First-principles data

With PBEsol on HSE06 geometries, we obtain for a cadmium interstitial (Cd(i)) in diamond cubic silicon in Fd-3m (charge +1, spin 1/2, about Td symmetry, nucleus: Si with 4 Si at 2.35 to 2.36 Å, 4.72 Å from the atom with the most spin, mean of 4 alike) (remark: this charge is never the stable one; probably depends on the cell's size) a net spin on the atom (in its Voronoi cell) of 0.004 electrons.
Calculations on manganese incorporated on the silicon sublattice (Mn(Si)) in beta-silicon nitride (charge 0, spin 3/2, about Cs symmetry, nucleus: Si with 4 N at 1.72 to 1.74 Å, 3.07 Å from the atom with the most spin) with r2SCAN on HSE06 geometries yield a net spin on the atom (in its Voronoi cell) of 0.011 electrons.
Calculations on copper incorporated on the hafnium sublattice (Cu(Hf)) in monoclinic hafnium oxide in P21/c (charge +1, spin 1, about C1 symmetry, nucleus: Hf with 7 O at 2.03 to 2.32 Å, 2.32 Å from the atom with the most spin) with PBEsol on HSE06 geometries (remark: a lower, rearranged state exists; the ground state is unsure) yield a net spin on the atom (in its Voronoi cell) of -0.013 electrons.
Calculations on As on Si's site next to N on C's site in 4H-SiC in P63mc (4H polytype, charge +1, spin 1/2, on the hexagonal site of C and the quasi-cubic site of Si, about Cs symmetry, nucleus: Si with 4 C at 1.88 Å, 3.03 Å from the atom with the most spin) with DD-PBE0 on HSE06 geometries yield a net spin on the atom (in its Voronoi cell) of 0.022 electrons.
With r2SCAN on HSE06 geometries, we obtain for manganese incorporated on the gallium sublattice (Mn(Ga)) in monoclinic gallium oxide (charge 0, spin 2, on the Ga site with 6 O at a mean 2.00 Å, about C1 symmetry, nucleus: O with 2 Ga at 1.81 to 1.90 Å and 1 Mn at 2.07 Å, 2.07 Å from the atom with the most spin) a net spin on the atom (in its Voronoi cell) of 0.094 electrons.
With PBEsol on HSE06 geometries, we obtain for the carbon-carbon pair (C(Si)–C(Si)) in alpha-quartz silica in P3221 (charge +1, spin 1/2, about C1 symmetry, nucleus: Si with 4 O at 1.60 to 1.66 Å, 1.66 Å from the atom with the most spin) a net spin on the atom (in its Voronoi cell) of -0.003 electrons.
With HSE06, we obtain for the magnesium-hydrogen pair (Mg(Al)–H(i)) in α-alumina (charge +1, spin 1/2, about C1 symmetry, nucleus: Al with 6 O at 1.84 to 2.05 Å, 1.99 Å from the atom with the most spin) (remark: this charge is never the stable one) a net spin on the atom (in its Voronoi cell) of -0.006 electrons, a net s spin on the atom (in its PAW sphere) of -0.002 electrons, a net p spin on the atom (in its PAW sphere) of -0.003 electrons and a net d spin on the atom (in its PAW sphere) of -0.002 electrons.